First-principles data

Within r2SCAN, CdO6PuRh in P-31c is found to have an E_f of -1.74 eV atom⁻¹.